First-principles data

PBE gives cubic CoPd in Pm-3m a density of 10.14 g/cm³, a mean distance to the nearest neighbour of 2.601 Å, a lattice constant a of 3.003 Å and a shortest distance from Pd to another atom of 2.601 Å.
PBE+D3(BJ) predicts that orthorhombic AlB2P3 in Amm2 has a density of 2.214 g/cm³, a mean distance to the nearest neighbour of 1.966 Å, a lattice constant a of 6.798 Å, a lattice constant b of 3.411 Å, a lattice constant c of 18.31 Å and a mean distance from the P site to its first shell of neighbours of 1.985 Å.